Computed values

Compound, Space group, Method, Result
InGa4, "I4/mmm, #139", r²SCAN, In 5s electron count per atom (filled states) 1.4; occupied In 5s band center relative to the Fermi level -3.79 eV; In 5p electron count per atom (filled states) 1.2; occupied In 5p band center relative to the Fermi level -4.06 eV; Ga 4s electron count per atom (filled states) 1.1; occupied Ga 4s band center relative to the Fermi level -6.12 eV
PdCu2, "I4/mmm, #139", r²SCAN, Pd 4d electron count per atom (filled states) 9.5; occupied Pd 4d band center relative to the Fermi level -2.79 eV; Cu 3d electron count per atom (filled states) 9.8; occupied Cu 3d band center relative to the Fermi level -2.53 eV
LaZn2Ga, "P63/mmc, #194", r²SCAN, Ga 4s electron count per atom (filled states) 1.4; occupied Ga 4s band center relative to the Fermi level -6.72 eV; Ga 4p electron count per atom (filled states) 3.1; occupied Ga 4p band center relative to the Fermi level -2.55 eV
Na2HgOBr2, "Cmcm, #63", r2SCAN+rVV10, Hg 5d electron count per atom (filled states) 9.7; centroid of the occupied Hg 5d PDOS (E_VBM = 0) -5.27 eV; O 2p electron count per atom (filled states) 5.1; centroid of the occupied O 2p PDOS (E_VBM = 0) -2.12 eV; Br 4p electron count per atom (filled states) 5.7; centroid of the occupied Br 4p PDOS (E_VBM = 0) -0.84 eV